| crystal | symmetry | system | method | remark | result |
|---|---|---|---|---|---|
| InBiO4 | P2/c | neutral In-on-Bi antisite, 24-atom cell | rMS-RPBEl | doubtful | theoretical widest gap in the density of states around EF 1.351 eV |
| monoclinic AlSCl | P21/m, #11 | - | r2SCAN+D3(BJ) | - | theoretical widest gap in the density of states around EF 4.369 eV; theoretical E_LUMO − E_HOMO 4.369 eV |